Computed values

Crystal	Symmetry	Case	Functional	Remark	DOS near E_F (about ±0.2 eV) [states/eV per atom]	Largest on-site spin moment [μ_B]
beta-MnO2	P42/mnm	(100) surface, 11.1 Å film	PBE	not the ground state	0.244	2.468